Computed values

## MgAl2O4 spinel (space group Fd-3m), B on Mg's site
DD-RSH-CAM results
distance from the B atom to its nearest neighbour, O (charge +1): 1.40 Å
displacement of the B atom from the lattice site (charge +1): 0.69 Å
distance from the B atom to its nearest neighbour, O (charge -1): 1.47 Å
displacement of the B atom from the lattice site (charge -1): 1.16 Å